Within r²SCAN+rVV10 with HSE06 band edges, Pcca BiGaO3(001) on P42/nmc ZrO2(100) is found to have a valence offset (film less substrate) of 0.497 eV and a conduction offset (film less substrate) of -2.25 eV.